DFT results

- individual Co atom on the (110) surface of Cu: transition-state theory on PBEsol with r2SCAN+rVV10's prefactor (remark: the same calculation in r2SCAN+rVV10 missed its lab check on barriers; the prefactor is assumed, and may be tenfold off) exchange rate per path with a surface atom at 25 °C 8e+07 s⁻¹, exchange rate per path with a surface atom at 100 °C 7.1e+08 s⁻¹, exchange rate per path with a surface atom at 250 °C 8.5e+09 s⁻¹, exchange rate per path with a surface atom at 400 °C 3.4e+10 s⁻¹
- single W adatom on a pseudomorphic Pd monolayer on W(110): transition-state theory on r2SCAN+rVV10 (remark: not checked against measurements; the added element's arrangement is assumed; the prefactor is assumed, and may be tenfold off) exchange rate per path with a surface atom at 25 °C 3.2e+07 s⁻¹, exchange rate per path with a surface atom at 100 °C 3.6e+08 s⁻¹, exchange rate per path with a surface atom at 250 °C 5.7e+09 s⁻¹, exchange rate per path with a surface atom at 400 °C 2.6e+10 s⁻¹